| Compound | Symmetry | Functional | Remark | Result |
|---|---|---|---|---|
| SrHfSb | I4/mmm | HSE06 | without LO-TO splitting | highest zone-center phonon 160 cm-1 |
| Ba2AgAu4As3 (barium silver gold arsenide) | P-4m2, No. 115 | PBEsol+D3(BJ) | - | formation energy -0.53 eV/atom |